Simulation summary

Q: What does r²SCAN give for Ni2Zn3 (No. 213)?
A: The net spin moment is 0.00 μB/atom.

Q: What does r²SCAN give for YCuSeS (No. 156)?
A: The net spin moment is 0.00 μB/atom.

Q: What does r²SCAN give for KBa4Mg2Al3Bi (No. 187)?
A: The net spin moment is 0.00 μB/atom.

Q: What does r²SCAN give for Sr2LuIn3O8 (No. 31)?
A: The net spin moment is 0.00 μB/atom.

Q: What does GGA-PBEsol give for La4AsP3 (No. 221)?
A: The net spin moment is 0.00 μB/atom.

Q: What does r2SCAN+rVV10 give for Ga3SbSe2Br2 (No. 44)?
A: The net spin moment is 0.00 μB/atom.

Q: What does r²SCAN give for Zr2Se (No. 58)?
A: The net spin moment is 0.00 μB/atom.

Q: What does r2SCAN+rVV10 give for MgZr2CF4 (P-3m1)?
A: The net spin moment is 0.00 μB/atom.

Q: What does GGA-PBEsol give for Ti3Nb3HgIn (R3)?
A: The net spin moment is 0.00 μB/atom.

Q: What does r²SCAN give for LiCu2TaS4 (No. 111)?
A: The net spin moment is 0.00 μB/atom.

Task: estimate the HSE result for KNbN2 (No. 122).
Answer: net spin moment 0.00 μB/atom

Q: What does r2SCAN+rVV10 give for SnB2O3F2 (No. 157)?
A: The net spin moment is 0.00 μB/atom.

Q: What does r²SCAN give for AgBr (F-43m)?
A: The net spin moment is 0.00 μB/atom.

Task: estimate the r2SCAN+rVV10 result for LiBeF3 (No. 148).
Answer: net spin moment 0.00 μB/atom

Q: What does r2SCAN+rVV10 give for Rb2SnO2 (P212121)?
A: The net spin moment is 0.00 μB/atom.

Q: What does r2SCAN+rVV10 give for Na2CdSe2 (P-4m2)?
A: The net spin moment is 0.00 μB/atom.

Q: What does r²SCAN give for RbAu2 (No. 227)?
A: The net spin moment is 0.00 μB/atom.

Q: What does r2SCAN+D4 give for H3SI (No. 186)?
A: The net spin moment is 0.00 μB/atom.

Q: What does r²SCAN give for PbAcCuS3 (No. 63)?
A: The net spin moment is 0.00 μB/atom.

Task: estimate the optB86b-vdW result for beta-CuI (No. 164).
Answer: net spin moment 0.00 μB/atom

Task: estimate the r²SCAN result for Hf2TiSb (I-42m).
Answer: net spin moment 0.00 μB/atom

Task: estimate the GGA-PBE result for La2RuON2 (No. 44).
Answer: net spin moment 0.00 μB/atom

Q: What does r²SCAN give for Li4Rh6PtGe6 (No. 229)?
A: The net spin moment is 0.00 μB/atom.

Task: estimate the r2SCAN+rVV10 result for SbAs (No. 160).
Answer: net spin moment 0.00 μB/atom